Computed values

Compound	Case	Method	Remark	Result
clean ruthenium (0001) surface	reaction Hf(NMe2)4 → C8H23HfN4* + H* (by C-H scission; Hf(NMe2)4 = tetrakis(dimethylamido)hafnium) at a full inhibitor layer of butanoic acid (bound by nPrCOOH → C4H7O2* + ½ H2; 6.3 per nm²), supercell area of 1.57 nm²	r²SCAN+rVV10	not checked against measurements; from a constrained structure, not a true saddle; the inhibitors move aside, over an unknown barrier	apparent barrier (transition state vs. separated reactants) 6.68 eV; surface reaction barrier starting from the adsorbed state 7.25 eV; change in transition-state energy on inhibition, inhibited minus uninhibited, most favourable site on each surface 10.26 eV
bare (100) face of TiN	reaction MoO2Br2 → MoO2Br* + Br* at a full inhibitor layer of bis(dimethylamino)dimethylsilane (bound by SiMe2(NMe2)2 → SiC4H12N* + C2H6N*; 1.1 per nm²), less one molecule per cell,, supercell area of 1.78 nm²	optB88-vdW//r²SCAN+rVV10	not checked against measurements; its electronic state is in doubt	apparent barrier (transition state vs. separated reactants) -3.93 eV; surface reaction barrier starting from the adsorbed state 0.66 eV; change in transition-state energy on inhibition, inhibited minus uninhibited, most favourable site on each surface -0.22 eV; reaction energy with the products still adsorbed, referenced to the separated reactants -4.07 eV
a-HfO2 slab with 6.7 surface OH per nm²	reaction O-H* + HfCl4 → O-HfCl3* + HCl at a full inhibitor layer of trimethoxy(phenyl)silane (bound by SiPh(OMe)3 + H* → SiC8H11O2* + CH4O; 2.5 per nm²), supercell area of 1.19 nm²	rev-vdW-DF2//r²SCAN+rVV10	not checked against measurements; an unconfirmed saddle; one patch of a glass that a learned potential made; other bonds change too	apparent barrier (transition state vs. separated reactants) 0.64 eV; surface reaction barrier starting from the adsorbed state 1.37 eV; change in transition-state energy on inhibition, inhibited minus uninhibited, most favourable site on each surface 1.95 eV
amorphous-phase SiO2	reaction Si-O + CH3OH → Si-OCH3 + H-O of one molecule with one Si-O bond, one bond chosen as representative, 1.61 Å long, coordination 4 O at the attacked Si and 2 Si at the leaving O, angle at that O 158°	rev-vdW-DF2 on r²SCAN+rVV10 geometries	barely checked against measurements; a learned potential made the glass; probably about 0.2 eV too low, to judge by coupled cluster on molecules	saddle-point energy (isolated molecule + pristine glass taken as zero) 1.30 eV; activation energy E_a from the lowest-energy pre-reaction state at the bond 1.47 eV
clean molybdenum (110) surface	reaction Ru(tmm)(CO)3 → Ru(tmm)(CO)2* + CO* (Ru(tmm)(CO)3 = tricarbonyl(trimethylenemethane)ruthenium) at a full inhibitor layer of trimethoxy(propyl)silane (bound by Si(nPr)(OMe)3 → SiC5H13O2* + CH2O* + ½ H2; 2.0 per nm²), supercell area of 1.54 nm²	optB88-vdW//r²SCAN+rVV10	not checked against measurements; from a constrained structure, not a true saddle; the inhibitors move aside, over an unknown barrier; the top may be a constrained point on the way into the layer	apparent barrier (transition state vs. separated reactants) 0.51 eV; change in transition-state energy on inhibition, inhibited minus uninhibited, most favourable site on each surface 5.01 eV
a-Al2O3 slab with 7.2 surface OH per nm²	reaction O-H* + MoCl5 → O-MoCl4* + HCl at a full inhibitor layer of ethanol (bound by EtOH + OH* → C2H5O* + H2O; 5.4 per nm²), supercell area of 1.11 nm²	rev-vdW-DF2//r²SCAN+rVV10	not checked against measurements; from a constrained structure, not a true saddle; one patch of a glass that a learned potential made; the slab has a lower form	apparent barrier (transition state vs. separated reactants) 1.17 eV; surface reaction barrier starting from the adsorbed state 1.97 eV; change in transition-state energy on inhibition, inhibited minus uninhibited, most favourable site on each surface 2.18 eV
non-crystalline Si3N4 with 4.3 surface NH2 and 4.3 surface NH per square nanometer	reaction [C5H7O2]* + Ti(NMe2)4 → NMe2* + [C5H7O2]Ti(NMe2)3 (Ti(NMe2)4 = tetrakis(dimethylamido)titanium) at a full inhibitor layer of acetylacetone (enol) (bound by Hacac + NH2* → C5H7O2* + NH3; 3.4 per nm²), supercell area of 1.16 nm²	HSE06-D3(BJ)//r²SCAN+rVV10	not checked against measurements; from a constrained structure, not a true saddle; its edge-sharing tetrahedra may be unusually reactive; one patch of a glass that a learned potential made; the slab has a lower form	apparent barrier (transition state vs. separated reactants) 5.06 eV; surface reaction barrier starting from the adsorbed state 5.81 eV
BPSG with an atomic ratio B:P:Si = 3:2:14 (modeled as Si28B6P4O75)	reaction B-O + H2O → B-OH + H-O of one molecule with one B-O bond, for one 1.37 Å B–O bond chosen for a low-energy transition state, attacked B bonded to 3 O, leaving O bonded to 1 B and 1 Si with a bond angle of 123°	r²SCAN+rVV10	barely checked against measurements; the glass is a bond-switching model; probably about 0.2 eV too low, to judge by coupled cluster on molecules	saddle-point energy (isolated molecule + pristine glass taken as zero) 0.41 eV; activation energy E_a from the lowest-energy pre-reaction state at the bond 1.14 eV